Relaxed structures from a DFT study of B on Ga's site at the As core of the 90° Shockley partial in GaAs (F-43m)

They can include metastable forms and reference structures, such as a clean host or a free molecule. Learned potentials proposed many of the starting structures, and made any amorphous part.

The defect in the dipole's cell (As288BGa287), relaxed in r2SCAN:
576
Lattice="19.6274 -19.6999 0.0151 21.968 19.6999 -0.0305 0 0 16.0337" pbc="T T T"
As 20.331 -6.984 0.004
As 27.217 -6.984 0.011
Ga 22.649 -6.152 0.008
Ga 29.523 -6.212 0.029
As 29.634 -3.763 0.039
As 22.776 -3.694 0.017
Ga 18.204 -2.877 0.004
Ga 25.093 -2.855 0.021
As 3.437 -0.412 0.046
As 18.541 -0.432 0.006
As 25.372 -0.402 0.025
Ga 7.906 0.397 0.041
Ga 20.861 0.419 0
Ga 27.686 0.448 0.015
As 21.134 2.869 0.008
As 28.087 2.881 0.037
Ga 16.641 3.736 0.003
Ga 23.46 3.711 0.016
As 30.562 6.128 0.033
As 16.711 6.17 0.004
As 23.574 6.166 0.003
Ga 19.001 6.982 -0.001
Ga 25.899 6.992 0.011
As 12.133 9.408 -0.014
As 19.023 9.43 -0.009
As 25.94 9.45 -0.01
Ga 14.438 10.169 0.021
Ga 21.318 10.262 -0.019
Ga 28.266 10.271 -0.005
Ga 31.955 -3.063 0.142
Ga 30.477 3.655 0.099
As 14.42 12.601 0.064
Ga 13.894 0.609 0.269
As 32.278 -0.656 0.634
Ga 11.645 0.603 1.296
As 34.61 -0.607 1.653
As 12.247 -3.572 1.84
As 16.945 -16.826 1.944
Ga 12.183 -6.055 1.927
Ga 35.074 -3.022 1.85
Ga 39.192 0.42 1.855
As 10.965 2.926 1.887
Ga 6.487 3.754 1.944
Ga 8.699 7.01 1.94
As 17.808 12.724 1.936
As 19.939 15.985 1.886
Ga 22.233 16.82 1.911
As 21.899 19.275 1.908
Ga 19.261 -15.993 1.968
As 19.155 -13.541 1.983
As 26.04 -13.505 1.978
Ga 14.453 -12.763 1.984
Ga 21.465 -12.719 1.99
As 14.461 -10.277 1.985
As 21.438 -10.264 1.997
As 28.305 -10.259 1.99
Ga 30.616 -9.518 2.005
Ga 9.815 -9.394 2.008
Ga 16.798 -9.444 1.998
Ga 23.742 -9.432 2.004
As 30.611 -7.092 2.019
As 16.845 -6.974 2.01
As 23.779 -6.98 2.01
As 9.831 -6.9 1.996
Ga 19.184 -6.16 2.011
Ga 26.085 -6.17 2.012
As 5.018 -3.665 1.997
As 19.316 -3.7 2.024
As 26.196 -3.715 2.013
Ga 21.653 -2.861 2.022
Ga 28.504 -2.92 2.026
Ga 7.343 -2.791 2.042
Ga 14.696 -2.816 1.977
As 28.702 -0.459 2.019
As 21.93 -0.408 2.034
Ga 4.641 0.424 2.033
Ga 17.513 0.399 2.043
Ga 24.256 0.443 2.025
As 4.231 2.873 1.973
As 17.716 2.856 2.01
As 24.601 2.886 2.03
Ga 34.102 3.531 1.951
Ga 20.016 3.691 2.019
Ga 13.208 3.813 1.966
As 34.084 6.044 1.957
As 20.126 6.148 2.005
As 13.266 6.233 1.999
As 27.064 6.168 2.023
Ga 15.576 6.964 2.008
Ga 22.431 6.987 2.009
Ga 29.413 6.966 2.045
As 15.586 9.397 2.019
As 22.469 9.445 1.99
As 29.453 9.448 2.005
Ga 17.857 10.262 1.974
Ga 24.781 10.279 1.993
As 24.756 12.738 1.971
Ga 20.099 13.533 1.951
Ga 27.075 13.575 1.978
Ga 32.898 -6.326 2.096
As 15.219 -0.405 2.063
As 31.657 2.745 2.104
Ga 26.96 3.707 2.054
As 32.861 -3.899 2.202
As 7.025 -0.338 2.183
Ga 30.967 0.361 2.426
As 11.76 -0.365 3.627
As 38.068 -0.435 3.834
Ga 35.695 0.413 3.779
As 36.218 -3.756 3.913
Ga 11.195 -2.755 3.901
Ga 1.093 0.42 3.925
As 35.396 2.85 3.935
Ga 37.735 3.693 3.924
Ga 9.852 3.799 3.915
As 9.841 6.231 3.937
As 23.423 15.995 3.926
Ga 18.835 16.812 3.912
As 20.42 -16.825 3.971
Ga 22.717 -15.997 3.99
As 15.668 -13.549 3.981
As 22.61 -13.546 3.995
Ga 17.992 -12.722 3.989
Ga 24.903 -12.723 3.997
As 10.982 -10.271 4.003
As 17.972 -10.263 3.997
As 24.864 -10.276 4.005
Ga 27.16 -9.478 4
Ga 13.306 -9.395 3.984
Ga 20.293 -9.443 4.003
As 20.339 -6.985 4.01
As 27.164 -7.044 4.016
As 13.33 -6.904 3.968
Ga 29.472 -6.334 4.02
Ga 22.653 -6.153 4.014
Ga 15.69 -6.116 4.014
Ga 8.674 -6.003 4.008
As 29.467 -3.917 4.021
As 22.784 -3.698 4.02
As 15.791 -3.65 4.03
As 8.697 -3.494 4.011
Ga 3.759 -2.873 3.975
Ga 18.179 -2.858 4.032
Ga 25.1 -2.873 4.021
As 3.417 -0.419 3.972
As 25.341 -0.418 4.035
Ga 14.059 0.389 4.05
Ga 27.637 0.406 4.003
As 14.28 2.864 3.957
As 21.144 2.872 4.029
As 7.566 2.998 3.974
Ga 16.578 3.667 4.006
Ga 23.47 3.712 4.035
As 16.681 6.121 4.009
As 23.586 6.173 4.017
Ga 32.934 6.932 3.978
Ga 12.133 7.01 4.003
Ga 18.972 6.966 3.998
Ga 25.912 7.006 4.022
As 12.127 9.437 4.013
As 19 9.424 3.977
As 25.961 9.473 4
Ga 14.44 10.176 4.026
Ga 21.298 10.257 3.985
Ga 28.294 10.313 4.001
As 21.259 12.713 3.957
As 28.302 12.795 3.981
Ga 16.684 13.491 3.965
Ga 23.559 13.542 3.962
As 18.523 -0.414 4.101
Ga 20.866 0.419 4.077
As 28.133 2.835 4.054
Ga 30.556 3.603 4.117
As 30.588 6.093 4.057
As 14.431 12.603 4.054
Ga 31.681 -3.054 4.207
Ga 8.067 0.609 4.269
As 31.156 -0.653 4.739
Ga 10.305 0.597 5.313
As 28.896 -0.608 5.843
As 34.806 -0.485 5.823
Ga 39.259 0.422 5.848
Ga 35.093 -2.952 5.949
As 10.933 2.921 5.897
As 19.995 15.984 5.927
Ga 22.276 16.826 5.94
As 21.975 19.286 5.909
As 16.948 -16.827 5.962
Ga 19.262 -15.998 5.98
As 19.157 -13.542 5.996
As 26.036 -13.503 6.016
Ga 14.508 -12.704 5.99
Ga 21.466 -12.723 6.003
As 21.435 -10.266 6.01
As 28.307 -10.259 6.005
As 14.489 -10.237 5.986
Ga 30.609 -9.484 6.033
Ga 9.819 -9.4 6.01
Ga 16.823 -9.425 6.002
Ga 23.737 -9.44 6.009
As 30.608 -7.053 6.047
As 16.869 -6.965 6.004
As 23.769 -6.989 6.022
As 9.831 -6.906 6.009
Ga 19.207 -6.152 6.017
Ga 26.074 -6.195 6.025
Ga 12.18 -6.057 5.993
As 4.974 -3.69 5.982
As 19.348 -3.698 6.022
As 26.152 -3.748 6.039
As 12.234 -3.569 5.995
Ga 28.449 -3.013 6.015
Ga 21.692 -2.862 6.038
Ga 7.291 -2.811 5.988
Ga 4.455 0.413 6.014
As 4.219 2.877 5.985
As 17.69 2.855 6.02
As 24.625 2.885 6.041
Ga 13.224 3.708 5.969
Ga 20.001 3.692 6.021
Ga 26.981 3.696 6.038
Ga 34.233 3.686 5.997
Ga 6.486 3.756 6.002
As 34.155 6.148 5.981
As 13.25 6.158 5.993
As 20.111 6.156 6.01
As 27.076 6.161 6.026
Ga 15.552 6.94 6.01
Ga 8.703 7.001 5.96
Ga 22.42 6.987 6.011
Ga 29.421 6.97 6.04
As 15.578 9.378 6.02
As 22.456 9.445 5.993
As 29.455 9.45 6.007
Ga 17.864 10.22 5.987
Ga 24.769 10.274 5.994
As 17.837 12.667 5.959
As 24.737 12.731 5.972
Ga 20.113 13.528 5.963
Ga 27.055 13.559 5.972
Ga 32.909 -6.314 6.064
As 32.891 -3.881 6.12
Ga 14.651 -2.788 6.056
As 6.739 -0.4 6.068
As 22.023 -0.415 6.063
Ga 17.33 0.41 6.093
Ga 24.354 0.436 6.079
As 31.908 2.823 6.128
As 14.935 -0.337 6.203
Ga 32.592 0.445 6.363
As 10.19 -0.389 7.623
Ga 35.978 0.39 7.767
Ga 10.812 -2.777 7.896
As 38.258 -0.445 7.884
Ga 9.864 3.769 7.918
Ga 18.857 16.788 7.943
As 20.417 -16.824 7.992
Ga 22.711 -15.995 8.002
As 15.68 -13.534 7.998
As 22.619 -13.537 8.009
Ga 18.002 -12.71 8.005
Ga 24.902 -12.674 8.009
As 10.986 -10.258 8.019
As 17.978 -10.249 8.011
As 24.883 -10.229 8.016
Ga 13.32 -9.418 7.996
Ga 20.3 -9.43 8.017
Ga 27.187 -9.428 8.009
As 20.348 -6.971 8.027
As 27.218 -6.978 8.031
As 13.364 -6.945 7.977
Ga 8.594 -6.116 8.011
Ga 15.716 -6.141 8.011
Ga 22.67 -6.142 8.034
As 36.247 -3.814 7.96
As 8.496 -3.659 8.009
As 15.85 -3.686 8.012
As 22.817 -3.682 8.049
Ga 3.786 -2.862 8.003
Ga 18.216 -2.871 8.029
As 18.558 -0.427 8.036
As 25.608 -0.415 8.021
Ga 1.107 0.419 7.987
Ga 20.887 0.419 8.042
As 35.445 2.814 7.977
As 7.618 2.879 7.983
As 21.139 2.873 8.026
As 28.206 2.861 8.025
As 14.352 2.994 8.007
Ga 16.635 3.741 8.021
Ga 23.467 3.711 8.031
Ga 37.752 3.706 7.96
As 30.608 6.104 8.038
As 9.833 6.205 7.96
As 16.707 6.174 8.018
As 23.575 6.168 8.017
Ga 32.947 6.95 7.997
Ga 12.13 6.981 7.995
Ga 18.993 6.998 8.014
Ga 25.902 6.988 8.019
As 12.127 9.415 8.011
As 19.012 9.448 8.006
As 25.939 9.448 8.001
Ga 14.435 10.173 8.021
Ga 21.31 10.271 7.997
Ga 28.265 10.273 8.004
As 14.426 12.604 8.042
As 21.27 12.725 7.977
As 28.239 12.736 7.983
Ga 16.7 13.448 7.966
Ga 23.571 13.553 7.978
As 23.442 16.006 7.965
Ga 29.522 -6.19 8.051
As 29.588 -3.728 8.058
Ga 25.15 -2.852 8.063
As 3.443 -0.41 8.059
Ga 7.896 0.397 8.054
Ga 28.039 0.412 8.06
Ga 30.603 3.615 8.098
Ga 31.91 -3.043 8.178
Ga 13.885 0.61 8.286
As 32.533 -0.655 8.601
Ga 11.636 0.603 9.311
As 34.81 -0.681 9.616
Ga 12.183 -6.052 9.944
As 12.245 -3.57 9.855
Ga 39.296 0.431 9.907
As 10.961 2.926 9.904
As 16.966 -16.824 9.99
Ga 19.274 -15.985 10.002
As 19.166 -13.533 10.008
As 26.042 -13.5 9.998
Ga 14.474 -12.746 10.007
Ga 21.476 -12.709 10.013
As 14.474 -10.264 10.008
As 21.452 -10.252 10.019
As 28.307 -10.247 10.011
Ga 30.611 -9.491 10.029
Ga 9.817 -9.389 10.024
Ga 16.809 -9.433 10.018
Ga 23.757 -9.416 10.026
As 30.611 -7.056 10.05
As 16.857 -6.965 10.03
As 23.807 -6.961 10.036
As 9.83 -6.897 10.011
Ga 19.198 -6.15 10.032
Ga 26.118 -6.14 10.042
As 5.015 -3.664 10.011
As 19.341 -3.69 10.045
Ga 35.147 -3.091 10.019
Ga 21.686 -2.85 10.046
Ga 14.693 -2.814 9.992
As 22.034 -0.403 10.04
Ga 24.415 0.427 10.028
As 4.23 2.876 9.991
As 17.714 2.861 10.024
As 24.636 2.882 10.025
Ga 34.17 3.559 10.008
Ga 20.013 3.699 10.028
Ga 26.995 3.686 10.032
Ga 6.486 3.758 9.962
Ga 13.204 3.813 9.983
As 34.115 6.063 9.992
As 13.264 6.233 10.017
As 20.122 6.155 10.016
As 27.079 6.155 10.016
Ga 8.7 7.018 9.96
Ga 15.573 6.967 10.022
Ga 22.428 6.992 10.018
Ga 29.423 6.967 10.032
As 15.583 9.4 10.027
As 22.466 9.449 10.002
As 29.456 9.449 10.006
Ga 17.862 10.247 10.016
Ga 24.779 10.28 10.002
As 17.822 12.7 10.005
As 24.754 12.74 9.985
Ga 20.109 13.523 9.984
Ga 27.073 13.576 9.992
As 19.953 15.972 9.985
Ga 22.245 16.814 9.974
As 21.968 19.275 9.952
Ga 32.921 -6.363 10.084
As 26.265 -3.68 10.069
Ga 28.591 -2.876 10.102
Ga 7.339 -2.791 10.056
As 15.212 -0.403 10.076
Ga 4.638 0.427 10.055
Ga 17.504 0.404 10.055
As 32.915 -3.949 10.164
As 29.041 -0.435 10.171
As 7.022 -0.337 10.201
As 31.741 2.812 10.165
Ga 31.411 0.389 10.462
As 11.755 -0.365 11.642
As 38.123 -0.446 11.848
Ga 35.742 0.285 11.772
Ga 11.194 -2.754 11.916
Ga 9.851 3.8 11.932
As 20.436 -16.82 12.001
Ga 22.73 -15.986 12.014
As 15.653 -13.579 12.005
As 22.624 -13.532 12.017
Ga 17.982 -12.735 12.011
Ga 24.917 -12.7 12.017
As 10.98 -10.266 12.021
As 17.971 -10.272 12.016
As 24.891 -10.246 12.027
Ga 13.304 -9.394 12.003
Ga 20.295 -9.441 12.022
Ga 27.189 -9.432 12.024
As 20.35 -6.981 12.029
As 27.22 -6.983 12.046
As 13.329 -6.904 11.985
Ga 15.688 -6.115 12.029
Ga 22.669 -6.14 12.036
Ga 8.673 -6.001 12.022
As 22.818 -3.683 12.044
As 15.79 -3.648 12.042
As 8.697 -3.493 12.025
Ga 3.777 -2.874 12.004
Ga 18.177 -2.854 12.038
As 3.434 -0.419 12.008
Ga 1.116 0.424 11.976
As 35.377 2.737 11.999
As 14.28 2.863 11.971
As 21.15 2.873 12.028
As 7.567 2.999 11.991
Ga 16.577 3.671 12.02
Ga 23.478 3.711 12.028
Ga 37.71 3.654 11.964
As 16.679 6.125 12.025
As 9.841 6.233 11.954
As 23.588 6.171 12.018
Ga 32.929 6.94 11.995
Ga 12.131 7.011 12.019
Ga 18.976 6.956 12.019
Ga 25.916 7.001 12.017
As 12.129 9.439 12.026
As 19.008 9.409 12.008
As 25.963 9.469 12.003
Ga 14.444 10.16 12.041
Ga 21.304 10.249 12.007
Ga 28.295 10.311 12.007
As 21.269 12.703 11.986
As 28.303 12.794 11.991
Ga 16.682 13.48 12.029
Ga 23.567 13.534 11.987
As 23.447 15.988 11.965
Ga 18.783 16.798 11.998
Ga 29.526 -6.216 12.064
As 29.618 -3.766 12.119
Ga 25.145 -2.846 12.062
As 18.532 -0.411 12.096
As 25.491 -0.399 12.07
Ga 14.053 0.389 12.063
Ga 20.881 0.42 12.052
Ga 27.84 0.443 12.116
As 28.126 2.885 12.07
Ga 30.505 3.667 12.128
As 30.577 6.136 12.059
As 14.437 12.58 12.065
As 36.128 -3.766 12.191
Ga 31.933 -3.093 12.226
Ga 8.066 0.609 12.288
As 32.42 -0.709 12.611
Ga 10.306 0.598 13.331
As 34.757 -0.938 13.656
B 35.071 -3.085 13.924
Ga 39.234 0.412 13.885
As 10.934 2.921 13.913
As 21.959 19.283 13.944
As 16.954 -16.836 13.985
Ga 19.267 -15.995 14.002
As 19.156 -13.542 14.015
As 26.047 -13.493 14.033
Ga 14.457 -12.757 14.004
Ga 21.469 -12.715 14.021
As 14.465 -10.275 14.001
As 21.444 -10.257 14.027
As 28.326 -10.241 14.021
Ga 30.629 -9.459 14.044
Ga 9.815 -9.395 14.025
Ga 16.802 -9.448 14.016
Ga 23.75 -9.419 14.026
As 16.856 -6.982 14.017
As 23.796 -6.963 14.04
As 9.829 -6.903 14.025
Ga 19.194 -6.162 14.027
Ga 12.178 -6.057 14.009
Ga 26.106 -6.142 14.048
As 4.992 -3.695 14.002
As 19.333 -3.705 14.029
As 12.233 -3.569 14.009
Ga 21.673 -2.864 14.037
Ga 7.303 -2.812 14.008
As 21.995 -0.415 14.044
Ga 4.467 0.417 14.043
Ga 24.313 0.443 14.038
As 4.231 2.882 14.006
As 17.694 2.855 14.03
As 24.604 2.892 14.045
Ga 34.101 3.567 13.999
Ga 13.227 3.705 13.984
Ga 20.008 3.684 14.029
Ga 6.496 3.763 14.02
As 20.118 6.145 14.025
As 34.09 6.065 13.992
As 13.253 6.155 14.006
As 27.06 6.183 14.037
Ga 15.554 6.939 14.031
Ga 8.713 7.014 13.975
Ga 22.428 6.977 14.023
As 15.578 9.378 14.046
As 22.465 9.435 14.01
As 29.449 9.463 14.022
Ga 17.869 10.202 14.017
Ga 24.778 10.263 14.008
As 17.843 12.647 13.999
As 24.747 12.721 13.99
Ga 20.115 13.518 13.988
Ga 27.063 13.552 13.99
As 20.008 15.974 13.958
Ga 22.284 16.826 13.966
As 30.65 -7.018 14.064
Ga 32.97 -6.32 14.098
As 26.235 -3.683 14.071
Ga 28.547 -2.864 14.104
Ga 14.648 -2.788 14.068
As 6.747 -0.402 14.093
Ga 17.331 0.41 14.093
Ga 26.948 3.728 14.059
Ga 29.404 6.989 14.052
As 33.15 -3.885 14.155
As 28.938 -0.419 14.161
As 14.935 -0.338 14.212
As 31.682 2.801 14.152
Ga 31.32 0.374 14.479
As 10.198 -0.388 15.642
As 36.097 -3.716 15.727
Ga 35.698 0.297 15.729
Ga 10.818 -2.777 15.915
As 38.079 -0.444 15.852
As 35.365 2.752 15.943
Ga 9.868 3.769 15.934
Ga 16.657 13.515 15.941
Ga 18.764 16.8 15.894
As 20.424 -16.825 16.006
Ga 22.717 -15.994 16.018
As 15.644 -13.571 16.007
As 22.62 -13.537 16.024
Ga 17.974 -12.732 16.017
Ga 24.903 -12.675 16.024
As 10.973 -10.269 16.03
As 17.96 -10.269 16.024
As 24.883 -10.23 16.031
Ga 13.308 -9.43 16.008
Ga 20.284 -9.443 16.029
Ga 27.188 -9.432 16.023
As 13.357 -6.954 15.99
Ga 8.597 -6.116 16.031
Ga 15.708 -6.149 16.024
As 8.503 -3.659 16.029
As 15.841 -3.692 16.025
Ga 3.802 -2.862 16.018
Ga 1.096 0.416 16.009
As 7.623 2.879 16
As 14.356 2.993 16.022
Ga 37.7 3.664 15.952
As 9.837 6.204 15.974
Ga 32.913 6.935 16.005
Ga 12.134 6.975 16.006
As 21.278 12.716 15.995
As 28.244 12.733 16.006
Ga 23.579 13.544 15.994
As 23.464 15.999 15.972
